First-principles data

With r2SCAN on HSE06 geometries, we obtain for a defect pair of a Ta-for-Hf substitution and a Zr-for-Hf substitution in ferroelectric orthorhombic hafnia (charge 0, spin 1/2, about C1 symmetry, nucleus: Hf with 7 O at 2.04 to 2.26 Å, 3.38 Å from the atom with the most spin) (remark: hardly checked against measurements for such a metal; the electron may be partly the host's own; the isotropic part lacks core polarization) a ¹⁷⁷Hf isotropic hyperfine parameter a_iso of 11.3 MHz and a ¹⁷⁷Hf dipolar HFC A_dip (A∥ = A_iso + 2A_dip) of -0.34 MHz. Calculations on a defect pair of a W-for-Hf substitution and an O interstitial in HfZrO4 (HZO) (#7) (polar orthorhombic phase, Hf and Zr in alternate (001) planes, charge -1, spin 1/2, about C1 symmetry, nucleus: Hf with 7 O at 2.02 to 2.35 Å, 3.66 Å from the atom with the most spin) with DFT-HSE06 (remark: hardly checked against measurements for such a metal; the isotropic part lacks core polarization) yield a ¹⁷⁷Hf isotropic hyperfine parameter a_iso of 8.54 MHz and a ¹⁷⁷Hf dipolar HFC A_dip (A∥ = A_iso + 2A_dip) of 0.51 MHz.